Calculated properties

At the r2SCAN+SOC level, monoclinic GaInCs2Se4 (space group C2, #5) shows a mean electron effective mass of 0.31 electron masses.

According to hybrid DFT (HSE06), tetragonal Na2TeCl2Br4 (space group I4/m, #87) (remark: doubtful: it relaxed to a cell whose proportions differ from the given one's by over 8%) has a mean electron effective mass of 2.59 electron masses.

At the DFT-PBEsol level, orthorhombic Na2GeBr4 (space group Cmmm, #65) shows a mean electron effective mass of 0.54 electron masses.

According to DFT (r2SCAN), monoclinic Mg2Sr3BaAs2P2 (space group Cm, #8) has a mean electron effective mass of 0.43 electron masses.

At the r2SCAN+D3(BJ) level, orthorhombic Bi2S2BrI (space group Pmm2, #25) shows a mean electron effective mass of 0.20 electron masses.

At the DFT-PBEsol level, hexagonal Ba2Li2SbAs (space group P-6m2, #187) shows a mean electron effective mass of 0.35 electron masses.

According to DFT (r2SCAN), monoclinic Al2GaInSb4 (space group Cm, #8) has a mean electron effective mass of 0.06 electron masses.

According to vdW-DF2, rhombohedral Bi2Sr3O8 (space group R-3m, #166) has a mean electron effective mass of 0.22 electron masses.

At the BEEF-vdW level, MgCdSeTe (space group R3m) shows a mean electron effective mass of 0.13 electron masses.

According to DFT (r2SCAN), cubic MoMgSrBaO6 (space group F-43m, #216) has a mean electron effective mass of 1.12 electron masses.

According to DFT-PBEsol, monoclinic AuCsTe3 (space group C2/c, #15) (remark: doubtful: the gap is so narrow that the bands may be inverted) has a mean electron effective mass of 0.14 electron masses.

According to DFT (r2SCAN), MoTlOCl4 (space group C2) (remark: doubtful) has a mean electron effective mass of 4.15 electron masses.

According to DFT (r2SCAN), monoclinic Al3Zn3SbAs2Se3 (space group Cm, #8) has a mean electron effective mass of 0.14 electron masses.

At the MN15-L level, In2AlP2As (space group I-4m2) (remark: doubtful) shows a mean electron effective mass of 0.14 electron masses.

According to hybrid DFT (HSE06), Na2ZnGeS3Te (space group Cm) has a mean electron effective mass of 0.25 electron masses.

At the BEEF-vdW level, orthorhombic InSc6YN8 (space group Cmmm, #65) shows a mean electron effective mass of 0.28 electron masses.